{"formula": "Cs2KVF6", "sg": "R-3m", "xc": "r2SCAN+U", "remark": "without LO-TO splitting", "highest Γ-point phonon frequency [cm-1]": 521}
{"formula": "AgCrF6", "sg": "P-1", "xc": "r2SCAN+U", "computed E_gap [eV]": 0.7}
{"formula": "SiAs4Se8", "sg": "F-43m", "case": "free holes", "xc": "HSE06 + spin-orbit coupling", "maximum power factor per unit relaxation time (PF/τ) at room temperature [×10¹⁰ W/(m K² s)]": 23, "maximum power factor per unit relaxation time (PF/τ) at 600 K [×10¹⁰ W/(m K² s)]": 52, "maximum power factor per unit relaxation time (PF/τ) at 900 K [×10¹⁰ W/(m K² s)]": 71}
{"formula": "MgHf2O5", "sg": "Cmcm", "case": "at 300 K", "xc": "r²SCAN", "lattice thermal conductivity κL of an individual 100 nm crystallite along the a axis [W/(m K)]": 7.3, "lattice thermal conductivity along the b axis within a single 100 nm grain [W/(m K)]": 4.4, "single-grain lattice thermal conductivity κl (c axis, 100 nm grain) [W/(m K)]": 4.7}
{"formula": "benitoite-type BaTiSi3O9", "case": "conduction electrons", "xc": "r2SCAN + spin-orbit coupling", "remark": "The electrons are so heavy that they may hop rather than move in bands, which the calculation assumes", "thermopower at 900 K for a doping level of 1e+18 cm⁻³ [μV/K]": -871, "thermopower at 900 K for a doping level of 1e+19 cm⁻³ [μV/K]": -672, "thermopower at 900 K for a doping level of 1e+20 cm⁻³ [μV/K]": -474, "thermopower at 900 K for a doping level of 1e+21 cm⁻³ [μV/K]": -273}
{"formula": "Ag2GaBS4", "sg": "I-4", "xc": "r²SCAN", "largest phonon frequency in the Brillouin zone [cm-1]": 632, "maximum ωLO(Γ) [cm-1]": 629, "mean phonon frequency [cm-1]": 250, "first-moment Debye temperature [K]": 480, "largest phonon band gap [cm-1]": 153, "zero-point vibrational energy [meV per atom]": 46.5}
{"formula": "MgGaAlO4", "sg": "P4122", "case": "for T = 300 K", "xc": "r²SCAN", "κph ∥ a [W/(m K)]": 27, "κ_lat (b axis) [W/(m K)]": 27, "phonon thermal conductivity parallel to c [W/(m K)]": 29}
{"formula": "BaVOF4", "sg": "Fdd2", "xc": "r2SCAN+U and HSE06", "largest thickness-shear coupling k² [%]": 3.8, "largest thin-film piezoelectric coefficient e31,f [C/m²]": 0.46, "maximum energy harvesting figure of merit [GPa]": 1.4}
{"formula": "beta-NaFeO2-type lithium indium diselenide", "xc": "r2SCAN+rVV10 and r2SCAN", "remark": "signs depend on the cell's orientation", "piezoelectric tensor component e15 [C/m²]": -0.14, "piezoelectric tensor component e24 [C/m²]": -0.11, "piezoelectric tensor component e31 [C/m²]": -0.13, "piezoelectric tensor component e32 [C/m²]": -0.16, "piezoelectric tensor component e33 [C/m²]": 0.26}
{"formula": "SrCa2BiN", "sg": "P4/mmm", "xc": "HSE", "high-frequency relative permittivity": 9.28, "index of refraction": 3.05, "linear birefringence": 0.140, "R (below Eg)": 0.256, "electronic polarizability [Å³ per formula unit]": 21.7}
{"formula": "ZnSiAsP", "sg": "Cc", "case": "free holes", "xc": "HSE06 + spin-orbit coupling", "maximum power factor divided by relaxation time at room temperature with a Seebeck coefficient magnitude of at least 100 μV/K [×10¹⁰ W/(m K² s)]": 8.8, "maximum power factor divided by relaxation time at 600 K with a Seebeck coefficient magnitude of at least 100 μV/K [×10¹⁰ W/(m K² s)]": 40}
{"formula": "Sr2SeS", "sg": "P4/mmm", "case": "electrons", "xc": "r2SCAN + spin-orbit coupling", "thermopower at 600 K for a doping level of 1e+18 cm⁻³ [μV/K]": -584, "thermopower at 600 K for a doping level of 1e+19 cm⁻³ [μV/K]": -386, "thermopower at 600 K for a doping level of 1e+20 cm⁻³ [μV/K]": -197, "thermopower at 600 K for a doping level of 1e+21 cm⁻³ [μV/K]": -60}
{"formula": "ScRhF6", "sg": "R-3", "case": "at 600 K", "xc": "r²SCAN", "median MFP of heat-carrying phonons [nm]": 9.2, "median vg of heat-carrying phonons [km/s]": 3.1, "median heat-carrier lifetime [ps]": 2.8}
{"formula": "V2MoSiO6", "sg": "P1", "xc": "r2SCAN+U", "vibrational free energy F_vib at T = 50 K [meV per atom]": 79, "vibrational free energy F_vib at T = 100 K [meV per atom]": 78, "vibrational free energy F_vib at T = 200 K [meV per atom]": 73, "vibrational free energy F_vib at T = 298 K [meV per atom]": 62, "vibrational free energy F_vib at T = 600 K [meV per atom]": -7, "vibrational free energy F_vib at T = 1000 K [meV per atom]": -151}
{"formula": "RbAs", "sg": "P212121", "xc": "r2SCAN and r2SCAN+rVV10", "remark": "signs depend on the cell's orientation", "bare electronic contribution to r41 [pm/V]": 0.77, "bare electronic contribution to r52 [pm/V]": 0.42, "bare electronic contribution to r63 [pm/V]": 0.42}
{"formula": "Li3Sr2C6O6N6F", "sg": "P63/m", "case": "for T = 600 K", "xc": "r²SCAN", "ω at 50% κph accumulation [cm-1]": 73, "ω at 90% κph accumulation [cm-1]": 365}